DFT results

We ran hybrid DFT (HSE06) on rhombohedral IGZO (ZnInGaO4) (space group No. 160) (ordered structural model, O site with 1 Ga and 3 In nearest neighbors) and found that its nearest-neighbor O–Ga distance is 1.96 Å, its k_stretch(O–Ga) for the nearest Ga is 4.9 eV/Å², its oxygen–indium distance for the 3 closest indium neighbors is 2.19 Å and its radial force constant kr between O and each of its 3 nearest In neighbours is 4.0 eV/Å².